scalar-relativistic ωB97M-V gives an isolated neutral B–Cd atom pair (lowest state found, head-on (180° c.m. scattering), c.m. energies) (remark: not checked against measurements) a distance of closest approach (at 1000 eV) of 0.3919 Å and a distance of closest approach (at 3000 eV) of 0.2491 Å.

ωB97M-V//ωB97X-D3(BJ) predicts that gaseous WCl3Br⁻ (quartet, anion of: bromotrichlorotungsten) (remark: the doublet is spin-contaminated, so the true gap may differ much) has an electronic energy of the doublet relative to the quartet of 0.29 eV.